1. Ca2YGa6 (10-10) (#191), 19.0-Å-thick slab: HSE06 (remark: doubtful: it includes the strain energy of another functional's geometry) surface energy 0.96 J/m^2
2. Cd5ZnTe6 (10-10) (#157), 20.4-Å-thick slab: LDA (remark: doubtful: it includes the strain energy of another functional's geometry) surface energy 0.35 J/m^2
3. FeCo5 (P-62m), (10-10) surface, 11.1 Å film: r2SCAN (remark: doubtful: it includes the strain energy of another functional's geometry) surface energy 2.34 J/m^2
4. AlB2P2As (1 0 0) (#119), 8.6-Å-thick slab: PBEsol+D3(BJ) (remark: doubtful: it includes the strain energy of another functional's geometry) surface energy 1.58 J/m^2
5. Ca3LaGe2 (1 1 0) (#26), 8.5-Å-thick slab: r2SCAN surface energy 0.88 J/m^2
6. Co4ZnGa3 (R-3m), (11-20) surface, 8.0 Å film: r2SCAN (remark: doubtful: the cells may be in different spin or electronic states, so their differences needn't come from the stated change) surface energy 1.97 J/m^2
7. GaBP2 (11-20) (#156), 5.2-Å-thick slab: MS0 (remark: doubtful: it includes the strain energy of another functional's geometry) surface energy 0.71 J/m^2
8. La2WN4 (Fddd), (001) surface, 9.8 Å film: PET-MAD-S 1.6+D3(BJ) (machine-learned potential) surface energy 1.26 J/m^2
9. MgPt3 (1 1 1) (#221), 9.0-Å-thick slab: PBEsol surface energy 1.75 J/m^2
10. Ta2Nb9 (0 0 1) (#12), 12.4-Å-thick slab: HSEsol (remark: doubtful: it includes the strain energy of another functional's geometry) surface energy 2.85 J/m^2
11. Hf2Ni2Zn3 (1 0 0) (#12), 8.2-Å-thick slab: HSE06 (remark: doubtful: it includes the strain energy of another functional's geometry) surface energy 2.00 J/m^2
12. Ni2Ag2In5Bi (11-20) (#156), 6.8-Å-thick slab: LDA (remark: doubtful: it includes the strain energy of another functional's geometry) surface energy 0.75 J/m^2
13. Heusler ThAu2In (1 1 0), 5.0-Å-thick slab: HSE06 (remark: doubtful: it includes the strain energy of another functional's geometry) surface energy 0.99 J/m^2
14. Ag3Cu2 (10-11) (#166), 12.0-Å-thick slab: EAM (force field) surface energy 1.14 J/m^2
15. FePt3Cu2 (0 1 0) (#65), 17.5-Å-thick slab: EAM (force field) surface energy 2.62 J/m^2
16. La2Al2Ge (Cmcm), (100) surface, 6.1 Å film: PBEsol (remark: doubtful: the cells may differ in a second way, such as a distortion that only some of them made, so their differences needn't come from the stated change) surface energy 1.12 J/m^2
17. Pd3AuBi2Sb6 (0001) (#148), 7.4-Å-thick slab: PBEsol surface energy 0.83 J/m^2
18. ZnHfN2 (P3m1), (11-20) surface, 4.8 Å film: PET-OMat-S (machine-learned potential) surface energy 1.61 J/m^2
19. Zr2InAl (Pmmm), (110) surface, 10.0 Å film: HSE06 (remark: doubtful: it includes the strain energy of another functional's geometry) surface energy 1.52 J/m^2
20. ZrPtGe (0 0 1) (#62), 15.3-Å-thick slab: r2SCAN surface energy 2.20 J/m^2
21. Ba2PtCu (R3m), (11-20) surface, 8.9 Å film: r2SCAN surface energy 0.56 J/m^2
22. V5MnRu4 (1 0 1) (#123), 11.5-Å-thick slab: HSE06 (remark: doubtful: it includes the strain energy of another functional's geometry) surface energy 2.88 J/m^2
23. SrFeCoSi2 (1 0 0) (#119), 5.9-Å-thick slab: PBEsol+SOC surface energy 1.79 J/m^2
24. MgHg2S3 (0 1 0) (#44), 18.4-Å-thick slab: revTPSS (remark: doubtful: it includes the strain energy of another functional's geometry) surface energy 0.18 J/m^2
25. HfRhNiSn (1 1 0) (#216), 9.0-Å-thick slab: r2SCAN+rVV10 surface energy 1.74 J/m^2
26. Pd5Au (1 0 0) (#12), 11.3-Å-thick slab: AM05 (remark: doubtful: it includes the strain energy of another functional's geometry) surface energy 1.65 J/m^2
27. LaCoC2 (0 1 0) (#38), 11.3-Å-thick slab: r2SCAN+rVV10 surface energy 2.04 J/m^2
28. Ga5AlN3As3 (10-10) (#157), 16.0-Å-thick slab: vdW-DF-cx (remark: doubtful: it includes the strain energy of another functional's geometry) surface energy -0.10 J/m^2
29. Ti2CoCu (P4mm), (110) surface, 4.3 Å film: r2SCAN+rVV10 (remark: doubtful: it includes the strain energy of another functional's geometry) surface energy 2.19 J/m^2
30. V4WRu (1 0 0) (#65), 6.3-Å-thick slab: optB88-vdW (remark: doubtful: it includes the strain energy of another functional's geometry) surface energy 3.07 J/m^2
31. SnPtO4 (1 1 0) (#109), 9.3-Å-thick slab: r2SCAN+rVV10 surface energy 2.01 J/m^2
32. TmHg (1 1 0) (#221), 5.2-Å-thick slab: PBEsol surface energy 0.87 J/m^2